First-principles data

ordered Mg0.25Cd0.25Zn0.5O (Amm2, #38) | PBEsol | enthalpy of formation -1.60 eV/atom
CrAu3 (Pm-3m) | PBEsol | enthalpy of formation 0.09 eV/atom
MoGeSi (Fdd2, #43) | PET-MAD-S 1.6 (machine-learned potential) | enthalpy of formation -0.22 eV/atom
WS2 (tungsten sulfide) (Pmn2_1, #31) | PET-OMat-S (machine-learned potential) (remark: doubtful: it includes the strain energy of another functional's geometry) | enthalpy of formation -0.62 eV/atom [experiment: WS2 (hexagonal, P63/mmc): formation enthalpy = -259.4 kJ/mol, or -0.8962 eV/atom (298 K)]